Simulation summary

formula & space group & case & functional & result \\
\hline
ordered Mg₁.₅Hg₀.₅Al₂Se₅ & #5 & - & derived from HSE06, and from the study of doping limits (r2SCAN, against HSE06's band edges) & width of the Fermi-level window between the doping limits 0.89 eV \\
ErZrNi & Pnma & (001) surface, no spin & r2SCAN+rVV10 & surface energy 1.76 J m⁻² \\
defect chalcopyrite Al₂CdTe₄ & - & - & HSE06 & calculated minimum direct band gap 2.57 eV \\
BaPdS2 & I41/amd & neutral S vacancy, S-rich & r2SCAN+rVV10 & formation energy 3.02 eV \\
Cd₂LaPt & #63 & - & r2SCAN+rVV10 & net spin moment 0.00 μB/atom \\
ordered CuGaGe₀.₅Si₀.₅S₄ & #1 & - & HSE06 & net spin moment 0.00 μB/atom \\
PdAlTe2 & P-3m1 & scheme: MBD-FI, parts: layers & HSE06 without dispersion (on r2SCAN+rVV10's structures) & HSE06 exfoliation energy without dispersion correction -0.2 meV/Å² \\
kesterite-type CuLi₂PS₄ & - & - & HSE06 & calculated minimum direct band gap 3.34 eV \\
BMo₇O₄₈PSi₁₅ & #1 & - & r2SCAN+U & volume 11.8 Å³ per atom \\
N₇Si₄Ta & #186 & interstitial He & r2SCAN & He–host binding energy for a single guest atom -0.10 eV; relaxation volume of one He interstitial 0.3 Å³; total magnetic moment of the cell with one extra He atom relative to the pristine cell 0.00 Bohr magnetons \\
MgInO(BO3) & Pnma & - & r2SCAN & volume 10.7 Å³ per atom \\
O₂₄Sr₈Ti₇ & #41 & - & r2SCAN+U & net spin moment 0.00 μB/atom \\